DFT results

r²SCAN ΔSCF on r²SCAN+rVV10 geometries gives an N atom (bonded to 2 C and Hf) of intact adsorbed Hf(NEtMe)4 on bare NiSi(010), in the setting Pnma, whose b is the shortest axis (coverage 0.44 per nm²) (remark: not checked against measurements; the thin slab distorts; the surface is metastable, as it has a lower form) an initial-state part of the N 1s shift (relative to N bonded to 2 C and Hf in gaseous Hf(NEtMe)4, after adding the adsorbate-free surface's work function) of 2.25 eV.
HISS predicts that an N dangling bond back-bonded to two Si with H added, near the interface of Si3N4 with the polar faces of Al0.25Ga0.75N (a-Si3N4, 5.4 Å from interface 1 on metal-polar Al0.25Ga0.75N(0001)) (remark: one site in one model; a lower structure may be missing; not checked against measurements) has a passivation reaction energy E_r (products minus reactants) using H2 molecules as the reference, with the Fermi level halfway between the Al0.25Ga0.75N band edges of -2.63 eV.
HSE06 on r²SCAN geometries gives an O atom (bonded to 4 Zn; 2.71 Å from the defect) at an O vacancy holding two H (charge +2; as one H on metal and a hydroxyl; the missing O was bonded to 1 Ga and 3 Zn; nearest metals Ga at 1.7 Å, Zn at 2.3 Å, Zn at 2.8 Å, Zn at 3.0 Å and Zn at 3.4 Å) in amorphous Ga-Zn mixed oxide with a molar Ga-to-Zn ratio of 1:2 (remark: such values missed their lab check; a learned potential made the glass; the sign means little, as η is near 1) a ¹⁷O quadrupole coupling C_Q (eQV_zz/h) of 1.17 MHz.
PBEsol on HSE06 geometries predicts that a complex of a S dopant on an As site and Ga on the As site in gallium arsenide (charge 0, spin 1/2, about C1 symmetry, nucleus: Ga with 1 Ga at 2.38 Å, 2 As at 2.47 to 2.49 Å and 1 S at 2.52 Å, 2.38 Å from the atom with the most spin) (remark: sensitive to the k-mesh; the isotropic part lacks core polarization) has a ⁶⁹Ga isotropic hyperfine coupling of -31.5 MHz and an axial hyperfine coupling constant b of ⁶⁹Ga (with A∥ = a + 2b) of 4.77 MHz.